formula & case & theory & remark & average initial-state O 1s BE shift vs. the same atoms in the defect-free cell [eV] \\
\hline
amorphous phase of In-Ga-Zn-O with 1:1:2 cation stoichiometry & 10 non-hydroxyl O atoms (those within 4 Å of the defect) at interstitial H (charge +1; as a hydroxyl; nearest metals Zn at 2.5 Å, Zn at 2.6 Å, In at 2.7 Å, In at 2.8 Å and Ga at 2.9 Å) & r²SCAN & not checked against measurements; a learned potential made the glass; includes a lasting rearrangement of the glass; without the cell's charged background, about 0.2 eV higher per unit of positive charge & 0.06 \\
InGaZnO$_{4}$ (amorphous, quench rate = 3 K/ps) & 12 O atoms (those within 4 Å of the defect) at an O vacancy (charge +2; the missing O was bonded to 1 In, 1 Ga and 1 Zn; nearest metals Ga at 2.2 Å, In at 2.3 Å, Zn at 2.3 Å, Zn at 2.7 Å and Zn at 3.2 Å) & r²SCAN & not checked against measurements; a learned potential made the glass; without the cell's charged background, about 0.2 eV higher per unit of positive charge & 0.15 \\
amorphous phase of In-Ga-Zn-O with 5:1:6 cation stoichiometry & 13 O atoms (those within 4 Å of the defect) at an O vacancy holding one H (charge +1; as H on metal; the missing O was bonded to 2 In and 2 Zn; nearest metals Zn at 2.0 Å, In at 2.2 Å, Zn at 2.2 Å, In at 2.3 Å and Ga at 3.7 Å) & r²SCAN & not checked against measurements; a learned potential made the glass; without the cell's charged background, about 0.2 eV higher per unit of positive charge & 0.11 \\
amorphous phase of In-Ga-Zn-O with 1:3:2 cation stoichiometry & 12 O atoms (those within 4 Å of the defect) at an O vacancy holding one H (charge -1; as H on metal; the missing O was bonded to 1 In and 2 Ga; nearest metals Ga at 1.8 Å, Ga at 2.0 Å, Ga at 2.8 Å, In at 3.0 Å and Zn at 3.3 Å) & r²SCAN & not checked against measurements; a learned potential made the glass; metals trap two of the electrons, and in HSE06 such forms are almost never as stable as charge +1; includes a lasting rearrangement of the glass; without the cell's charged background, about 0.2 eV higher per unit of positive charge & -0.23 \\
amorphous phase of In-Ga-Zn-O with 3:1:1 cation stoichiometry & 14 O atoms (those within 4 Å of the defect) at an O vacancy holding one H (charge +1; as H on metal; the missing O was bonded to 2 In and 1 Zn; nearest metals In at 1.8 Å, Zn at 1.9 Å, In at 2.1 Å, In at 3.3 Å and Zn at 3.4 Å) & r²SCAN & not checked against measurements; a learned potential made the glass; includes a lasting rearrangement of the glass; without the cell's charged background, about 0.2 eV higher per unit of positive charge & 0.02 \\
amorphous phase of In-Ga-Zn-O with 4:2:3 cation stoichiometry & 11 O atoms (those within 4 Å of the defect) at an O vacancy (charge 0; the missing O was bonded to 1 In, 1 Ga and 1 Zn; nearest metals Ga at 1.5 Å, In at 1.7 Å, Zn at 2.3 Å, In at 3.2 Å and Zn at 3.4 Å) & r²SCAN & not checked against measurements; a learned potential made the glass & 0.07 \\
amorphous phase of In-Ga-Zn-O with 2:1:1 cation stoichiometry & 12 O atoms (those within 4 Å of the defect) at an O vacancy holding one H (charge +1; as H on metal; the missing O was bonded to 1 In and 2 Ga; nearest metals In at 1.9 Å, Ga at 2.4 Å, Ga at 2.7 Å, Zn at 3.2 Å and Zn at 3.3 Å) & r²SCAN & not checked against measurements; a learned potential made the glass; without the cell's charged background, about 0.2 eV higher per unit of positive charge & -0.04 \\
amorphous phase of In-Ga-Zn-O with 2:2:1 cation stoichiometry & 11 O atoms (those within 4 Å of the defect) at interstitial H (charge -1; as H on metal; nearest metals In at 1.8 Å, Ga at 1.9 Å, Zn at 3.3 Å, In at 3.4 Å and In at 3.4 Å) & r²SCAN & not checked against measurements; a learned potential made the glass; usually not the lowest form at this charge; includes a lasting rearrangement of the glass; without the cell's charged background, about 0.2 eV higher per unit of positive charge & -0.10 \\